Task: estimate the r2SCAN result for BaTb2S4 (Pnma).
Answer: binding energy of a hydrogen-like donor 45.81 meV, orbital radius of a hydrogen-like donor 10.5 Å and static permittivity that screens a point charge 14.9

Q: What does r²SCAN+rVV10 give for Ca2MgTe3 (P6_3/mcm)?
A: The binding energy of a hydrogen-like donor is 33.7 meV, the orbital radius of a hydrogen-like donor is 15.6 Å and the static permittivity that screens a point charge is 13.7.

Q: What does r2SCAN give for ZnScInSnO6 (R3)?
A: The binding energy of a hydrogen-like donor is 21.5 meV, the orbital radius of a hydrogen-like donor is 21.5 Å and the static permittivity that screens a point charge is 15.5.

Task: estimate the r²SCAN+rVV10 result for ZnGa2SnAs4 (I-42m).
Answer: binding energy of a hydrogen-like donor 2.7 meV, orbital radius of a hydrogen-like donor 181.5 Å and static permittivity that screens a point charge 14.5

Q: What does r2SCAN give for MgCdZn2Te2Se2 (P2_12_12)?
A: The binding energy of a hydrogen-like donor is 22.8 meV, the orbital radius of a hydrogen-like donor is 32.9 Å and the static permittivity that screens a point charge is 9.6.

Q: What does r²SCAN+rVV10 give for Bi3InS6 (P2_1/m)?
A: The binding energy of a hydrogen-like donor is 1.5 meV, the orbital radius of a hydrogen-like donor is 81.1 Å and the static permittivity that screens a point charge is 62.9.

Q: What does r²SCAN+rVV10 give for CaMgTe2 (R-3m)?
A: The binding energy of a hydrogen-like donor is 34.9 meV, the orbital radius of a hydrogen-like donor is 13.4 Å and the static permittivity that screens a point charge is 14.9.

Task: estimate the r²SCAN+rVV10 result for Sr3SnSe2S2 (P3_1).
Answer: binding energy of a hydrogen-like donor 40.5 meV, orbital radius of a hydrogen-like donor 12.1 Å and static permittivity that screens a point charge 14.3